Calculated properties

With DD-r2SCAN, we obtain for a N$_{\mathrm{O}}$ center in magnesia (spin state with total moment 2 μB for defect charge +1 and 1 μB for defect charge 0) (remark: such values missed their lab check) a photoluminescence linewidth at 0 K for recombination of a conduction-band electron with the defect in charge state +1 of 0.72 eV and a photoluminescence linewidth at 0 K for recombination of a valence-band hole with the defect in charge state 0 of 0.66 eV. Calculations on a Cr$_{\mathrm{In}}$ center in indium(III) phosphide (spin state with total moment 3 μB for defect charge 0 and 4 μB for defect charge -1) with DFT (r2SCAN) (remark: such values missed their lab check) yield a photoluminescence linewidth at 0 K for recombination of a valence-band hole with the defect in charge state -1 of 0.13 eV. With DFT (r2SCAN), we obtain for Sc on Hf's site next to a vacancy of O in HfZrO4 in Pc (on the O site with 2 Hf + 2 Zr neighbours at a mean 2.19 Å, net spin 0 μB at charge -1 and 1 μB at charge -2) (remark: the pair isn't bound at some charges; the host also self-traps holes; such values missed their lab check) a photoluminescence linewidth at 0 K for recombination of a valence-band hole with the defect in charge state -2 of 0.47 eV. Calculations on a nearest-neighbor Na$_{\mathrm{i}}$–Au$_{\mathrm{Si}}$ pair in silicon (total magnetic moment 0 μB for q = 0 and 1 μB for q = -1, metastable configuration at q = 0) with DD-r2SCAN (remark: the spin is unsure; a lower electronic state was found; such values missed their lab check) yield a photoluminescence linewidth at 0 K for recombination of a conduction-band electron with the defect in charge state 0 of 0.08 eV. Calculations on a V$_{\mathrm{S}}$ center in 2H-tungsten disulphide in P6$_3$/mmc (spin state with total moment 0 μB for defect charge 0 and 1 μB for defect charge -1) with DD-r2SCAN (remark: such values missed their lab check) yield a photoluminescence linewidth at 0 K for recombination of a conduction-band electron with the defect in charge state 0 of 0.10 eV and a photoluminescence linewidth at 0 K for recombination of a valence-band hole with the defect in charge state -1 of 0.09 eV. With DD-r2SCAN, we obtain for Li on Be's site in wurtzite BeO in P63mc (net spin 1 μB at charge 0 and 0 μB at charge -1) (remark: such values missed their lab check) a photoluminescence linewidth at 0 K for recombination of a conduction-band electron with the defect in charge state 0 of 0.98 eV. Calculations on B on C's site next to a vacancy of C in 4H-SiC in P63mc (on the quasi-cubic site of C and the quasi-cubic site of C, net spin 0 μB at charge +1 and 1 μB at charge 0) with DD-r2SCAN (remark: such values missed their lab check) yield a photoluminescence linewidth at 0 K for recombination of a conduction-band electron with the defect in charge state +1 of 0.35 eV and a photoluminescence linewidth at 0 K for recombination of a valence-band hole with the defect in charge state 0 of 0.42 eV. With DFT (r2SCAN), we obtain for a Hg$_{\mathrm{Ti}}$ center in rutile (titania) (total magnetic moment 0 μB for q = 0 and 1 μB for q = -1, metastable configuration at q = -1) (remark: one charge is never the lowest (negative U); one charge would lose its carrier to a band; depends on the cell's size; the host also self-traps holes; such values missed their lab check) a photoluminescence linewidth at 0 K for recombination of a valence-band hole with the defect in charge state -1 of 0.37 eV. With DFT (r2SCAN), we obtain for a nearest-neighbor V$_{\mathrm{As}}$–Ga$_{\mathrm{As}}$ pair in gallium(III) arsenide (total magnetic moment 1 μB for q = 0 and 0 μB for q = -1, metastable configuration at q = -1) (remark: such values missed their lab check) a photoluminescence linewidth at 0 K for recombination of a conduction-band electron with the defect in charge state 0 of 0.12 eV and a photoluminescence linewidth at 0 K for recombination of a valence-band hole with the defect in charge state -1 of 0.10 eV. Calculations on Rh on C's site in C in Fd-3m (net spin 0 μB at charge +1 and 1 μB at charge 0) with DFT (r2SCAN) (remark: such values missed their lab check) yield a photoluminescence linewidth at 0 K for recombination of a valence-band hole with the defect in charge state 0 of 0.25 eV. Calculations on a Mo$_{\mathrm{Ga}}$ center in beta-gallium(III) oxide (Ga site in a shell of 4 O, mean radius 1.84 Å, charge states +3 and +2 with net moments of 0 μB and 1 μB respectively, the +2 state being metastable) with DD-r2SCAN (remark: the host also self-traps holes; such values missed their lab check) yield a photoluminescence linewidth at 0 K for recombination of a valence-band hole with the defect in charge state +2 of 0.54 eV. Calculations on a Ru$_{\mathrm{Ti}}$ center in tetragonal STO (spin state with total moment 3 μB for defect charge +1 and 2 μB for defect charge 0) with HISS (remark: depends on the cell's size; may include a distortion of the host itself; such values missed their lab check) yield a photoluminescence linewidth at 0 K for recombination of a conduction-band electron with the defect in charge state +1 of 0.60 eV and a photoluminescence linewidth at 0 K for recombination of a valence-band hole with the defect in charge state 0 of 0.58 eV. With HISS, we obtain for Zn on Ga's site next to a vacancy of Ga in wurtzite GaN in P63mc (net spin 2 μB at charge 0 and 3 μB at charge -1, in a metastable form at charge 0) (remark: the same atoms are lower as another defect; may be a broken-symmetry spin state; the spin is unsure; such values missed their lab check) a photoluminescence linewidth at 0 K for recombination of a valence-band hole with the defect in charge state -1 of 0.43 eV. With HISS, we obtain for a nearest-neighbor Zn$_{\mathrm{Ga}}$–Si$_{\mathrm{Ga}}$ pair in IGZO in P2/m (ordered-cation model, N↑ − N↓ equivalent to 1 μB at q = +1 and 0 μB at q = 0) (remark: such values missed their lab check) a photoluminescence linewidth at 0 K for recombination of a conduction-band electron with the defect in charge state +1 of 0.53 eV. Calculations on interstitial Ni in alpha-Al2O3 in R-3c (net spin 2 μB at charge +2 and 1 μB at charge +1) with DD-r2SCAN (remark: such values missed their lab check) yield a photoluminescence linewidth at 0 K for recombination of a conduction-band electron with the defect in charge state +2 of 0.86 eV and a photoluminescence linewidth at 0 K for recombination of a valence-band hole with the defect in charge state +1 of 0.84 eV. Calculations on an Os$_{\mathrm{Al}}$ center in aluminum nitride (spin state with total moment 1 μB for defect charge +2 and 0 μB for defect charge +1) with hybrid DFT (HSE06) (remark: such values missed their lab check) yield a photoluminescence linewidth at 0 K for recombination of a conduction-band electron with the defect in charge state +2 of 0.48 eV. With hybrid DFT (HSE06), we obtain for a Cu$_{\mathrm{Si}}$ center in disilicon dinitride oxide in Cmc2$_1$ (spin state with total moment 4 μB for defect charge +1 and 3 μB for defect charge 0) (remark: such values missed their lab check) a photoluminescence linewidth at 0 K for recombination of a conduction-band electron with the defect in charge state +1 of 0.55 eV. Calculations on a W$_{\mathrm{i}}$ center in monoclinic hafnia (spin state with total moment 0 μB for defect charge +6 and 1 μB for defect charge +5) with HISS (remark: an unsure charge correction; such values missed their lab check) yield a photoluminescence linewidth at 0 K for recombination of a conduction-band electron with the defect in charge state +6 of 0.53 eV. Calculations on As on O's site in monoclinic ZrO2 in P21/c (on the O site with 3 Zr neighbours at a mean 2.09 Å, net spin 1 μB at charge +2 and 0 μB at charge +1) with hybrid DFT (HSE06) (remark: it has rearranged away from the named sites; one charge is never the lowest (negative U); such values missed their lab check) yield a photoluminescence linewidth at 0 K for recombination of a conduction-band electron with the defect in charge state +2 of 0.42 eV. Calculations on a nearest-neighbor H$_{\mathrm{i}}$–V$_{\mathrm{Si}}$ pair in beta-silicon nitride (spin state with total moment 1 μB for defect charge -2 and 0 μB for defect charge -3) with DD-r2SCAN (remark: one charge is never the lowest (negative U); such values missed their lab check) yield a photoluminescence linewidth at 0 K for recombination of a conduction-band electron with the defect in charge state -2 of 0.65 eV and a photoluminescence linewidth at 0 K for recombination of a valence-band hole with the defect in charge state -3 of 0.52 eV. With HISS, we obtain for a Sn$_{\mathrm{Zn}}$ center in zinc telluride (spin state with total moment 1 μB for defect charge +1 and 0 μB for defect charge 0) (remark: such values missed their lab check) a photoluminescence linewidth at 0 K for recombination of a conduction-band electron with the defect in charge state +1 of 0.17 eV and a photoluminescence linewidth at 0 K for recombination of a valence-band hole with the defect in charge state 0 of 0.15 eV. With hybrid DFT (HSE06), we obtain for a H$_{\mathrm{i}}$ center in cubic scandia (spin state with total moment 1 μB for defect charge 0 and 0 μB for defect charge -1) (remark: one charge is never the lowest (negative U); such values missed their lab check) a photoluminescence linewidth at 0 K for recombination of a conduction-band electron with the defect in charge state 0 of 0.68 eV. With DFT (r2SCAN), we obtain for a N$_{\mathrm{O}}$ center in C-type yttria (spin state with total moment 1 μB for defect charge +2 and 0 μB for defect charge +1) (remark: one charge is never the lowest (negative U); the spin is unsure; such values missed their lab check) a photoluminescence linewidth at 0 K for recombination of a conduction-band electron with the defect in charge state +2 of 0.57 eV. Calculations on a vacancy of O in ZrSiO4 in I41/amd (net spin 1 μB at charge +1 and 0 μB at charge 0) with DD-r2SCAN (remark: one charge is never the lowest (negative U); such values missed their lab check) yield a photoluminescence linewidth at 0 K for recombination of a conduction-band electron with the defect in charge state +1 of 0.61 eV and a photoluminescence linewidth at 0 K for recombination of a valence-band hole with the defect in charge state 0 of 0.63 eV.